{"compound": "low-density amorphous structure of InGaZnO4 at 5.53 grams per cubic centimetre", "system": "O atom (bonded to 2 In, 1 Ga and 1 Zn; 2.94 Å from the defect) at an O vacancy (charge 0; the missing O was bonded to 2 In and 2 Zn; nearest metals In at 1.6 Å, In at 1.9 Å, Zn at 2.4 Å, Zn at 3.1 Å and Ga at 3.6 Å)", "method": "HSE06 on r2SCAN geometries", "remark": "such values missed their lab check; a learned potential made the glass", "¹⁷O QCC (C_Q) [MHz]": -3.42}